InGaZnO4 (indium gallium zinc oxide) [P2/m], vacancy–Hf defect pair (V_{Ga}–Hf_{In}), Ga and Zn ordered in rows, charge -1, spin 1/2, on the In site with 6 O at a mean 2.19 Å, about C1 symmetry, nucleus: In with 6 O at 2.13 to 2.22 Å, 4.87 Å from the atom with the most spin
functional: HSE06
remark: the isotropic part lacks core polarization
A_iso(¹¹⁵In): -4.25 MHz
axial component of the ¹¹⁵In hyperfine tensor, (A∥ − a_iso)/2: 0.27 MHz

bixbyite diindium trioxide, In-site Ca, charge +1, spin 1, on the In site with 6 O at a mean 2.18 Å, about Ci symmetry, nucleus: In with 6 O at 2.14 to 2.20 Å, 2.15 Å from the atom with the most spin, mean of 2 alike
functional: HSE06
remark: a lower, rearranged state exists; the isotropic part lacks core polarization
A_iso(¹¹⁵In): -77.8 MHz
axial component of the ¹¹⁵In hyperfine tensor, (A∥ − a_iso)/2: -1.97 MHz